With HSE06 hybrid DFT, we obtain for the Ta-Mn-Ni-Rh compound TaMnNiRh (I-4m2) (uniaxial strain ε = -0.75% along [001]) (remark: doubtful: it relaxed to a cell whose proportions differ from the given one's by over 8%) an electronic DOS in a window of about ±0.4 eV centered on the Fermi energy of 0.361 states/eV per atom, a max. atomic spin moment m_s of 4.259 Bohr magnetons, an elastic strain energy of 0.517 meV atom⁻¹ and an axial stress under uniaxial loading (tensile positive) of -1.404 GPa.
With HSE06 hybrid DFT, we obtain for orthorhombic dinickel silicide (-2.25% (100) biaxial strain, out-of-plane dimension fixed) an electronic DOS in a window of about ±0.4 eV centered on the Fermi energy of 0.245 states/eV per atom, an elastic strain energy of 18.84 meV atom⁻¹ and a direction-averaged in-plane stress σ_ip (positive for tension) of -13.45 GPa.
With DFT (PBEsol), we obtain for Ni3Ag6InSb (nickel silver indium antimonide) (Cm) (uniaxial strain ε = +1% along [010]) an electronic DOS in a window of about ±0.4 eV centered on the Fermi energy of 0.524 states/eV per atom, an elastic strain energy of 0.216 meV atom⁻¹ and an axial stress under uniaxial loading (tensile positive) of 0.343 GPa.
With DFT (PBEsol), we obtain for CoIn2 (Fddd) (at 5 GPa) an electronic DOS in a window of about ±0.4 eV centered on the Fermi energy of 0.902 states/eV per atom.
Calculations on BaNb7O9 (barium niobium oxide) (P4/mmm) with BEEF-vdW yield an electronic DOS in a window of about ±0.4 eV centered on the Fermi energy of 0.279 states/eV per atom.
With MS-B86bl, we obtain for PdAgCuS4 (palladium silver copper sulfide) (Imma) (remark: doubtful: the average over energy may be far from the value at the Fermi level itself, and can even change the other way) an electronic DOS in a window of about ±0.4 eV centered on the Fermi energy of 0.425 states/eV per atom.
Calculations on the Mn-Fe compound MnFe3 (P4/mmm) with r2SCAN meta-GGA yield an electronic DOS in a window of about ±0.4 eV centered on the Fermi energy of 0.596 states/eV per atom, a spin polarization near the Fermi level of 11.07 % and a max. atomic spin moment m_s of 2.754 Bohr magnetons.
Calculations on Al5YAs5Se (P1) with r2SCAN+SOC yield an electronic DOS in a window of about ±0.4 eV centered on the Fermi energy of 0.153 states/eV per atom.